DFT results

[LAK] Ga2SrH2 (No. 164), r2SCAN structure (remark: its Fermi surface is small, so slight doping could change this greatly): product ρλ of resistivity and mean free path (constant mean free path, along a) = 184 ×10⁻¹⁶ Ω m², product ρλ of resistivity and mean free path (constant mean free path, along c) = 236 ×10⁻¹⁶ Ω m², product ρλ of resistivity and mean free path (constant mean free path, from the conductivity's mean over directions) = 199 ×10⁻¹⁶ Ω m²
[LAK] Ga2Ni4La3 (No. 12), r2SCAN structure, axes b < c < a: product ρλ of resistivity and mean free path (constant mean free path, from the conductivity's mean over directions) = 19.3 ×10⁻¹⁶ Ω m²
[r2SCAN meta-GGA] Rh2CaGe2 (No. 139) (remark: not checked against measurements): product ρλ of resistivity and mean free path (constant mean free path, along a) = 21.6 ×10⁻¹⁶ Ω m², product ρλ of resistivity and mean free path (constant mean free path, along c) = 14.3 ×10⁻¹⁶ Ω m², product ρλ of resistivity and mean free path (constant mean free path, averaged over directions) = 18.4 ×10⁻¹⁶ Ω m²
[LAK] Ti2CS (P63/mmc), r2SCAN structure: product ρλ of resistivity and mean free path (constant mean free path, along a) = 25.6 ×10⁻¹⁶ Ω m², product ρλ of resistivity and mean free path (constant mean free path, along c) = 37.0 ×10⁻¹⁶ Ω m², product ρλ of resistivity and mean free path (constant mean free path, from the conductivity's mean over directions) = 28.6 ×10⁻¹⁶ Ω m²
[HSE06 hybrid DFT] Pd15P2 (R-3), r2SCAN structure: product ρλ of resistivity and mean free path (constant mean free path, along a) = 22.4 ×10⁻¹⁶ Ω m², product ρλ of resistivity and mean free path (constant mean free path, along c) = 24.9 ×10⁻¹⁶ Ω m², product ρλ of resistivity and mean free path (constant mean free path, from the conductivity's mean over directions) = 23.2 ×10⁻¹⁶ Ω m²
[DFT (PBEsol)] PtZr6Sb2 (No. 189), r2SCAN structure: product ρλ of resistivity and mean free path (constant mean free path, along a) = 45.8 ×10⁻¹⁶ Ω m², product ρλ of resistivity and mean free path (constant mean free path, along c) = 7.79 ×10⁻¹⁶ Ω m², product ρλ of resistivity and mean free path (constant mean free path, from the conductivity's mean over directions) = 17.4 ×10⁻¹⁶ Ω m²
[r2SCAN+SOC] Al2CaGe2 (No. 164), r2SCAN structure (remark: its Fermi surface is small, so slight doping could change this greatly): product ρλ of resistivity and mean free path (constant mean free path, along a) = 166 ×10⁻¹⁶ Ω m², product ρλ of resistivity and mean free path (constant mean free path, along c) = 406 ×10⁻¹⁶ Ω m², product ρλ of resistivity and mean free path (constant mean free path, from the conductivity's mean over directions) = 207 ×10⁻¹⁶ Ω m²
[DFT (PBEsol)] Cu4Na3S4 (No. 55), r2SCAN structure, axes c < a < b: product ρλ of resistivity and mean free path (constant mean free path, along a) = 813 ×10⁻¹⁶ Ω m², product ρλ of resistivity and mean free path (constant mean free path, along b) = 835 ×10⁻¹⁶ Ω m², product ρλ of resistivity and mean free path (constant mean free path, along c) = 13.9 ×10⁻¹⁶ Ω m², product ρλ of resistivity and mean free path (constant mean free path, from the conductivity's mean over directions) = 40.4 ×10⁻¹⁶ Ω m²
[HSE06 hybrid DFT] Ga3Pd2La (No. 191), r2SCAN structure: product ρλ of resistivity and mean free path (constant mean free path, along a) = 11.1 ×10⁻¹⁶ Ω m², product ρλ of resistivity and mean free path (constant mean free path, along c) = 16.8 ×10⁻¹⁶ Ω m², product ρλ of resistivity and mean free path (constant mean free path, from the conductivity's mean over directions) = 12.5 ×10⁻¹⁶ Ω m²
[r2SCAN meta-GGA] CsCl-type AlRh (remark: not checked against measurements): product ρλ of resistivity and mean free path (constant mean free path) = 17.3 ×10⁻¹⁶ Ω m²
[r2SCAN meta-GGA] B32 InLi, r2SCAN structure (remark: the lattice has imaginary phonons at 295 K in one or more functionals): product ρλ of resistivity and mean free path (constant mean free path) = 48.0 ×10⁻¹⁶ Ω m²
[r2SCAN+SOC] Ni5La2B4 (No. 12), r2SCAN structure, axes b < c < a: product ρλ of resistivity and mean free path (constant mean free path, from the conductivity's mean over directions) = 20.5 ×10⁻¹⁶ Ω m²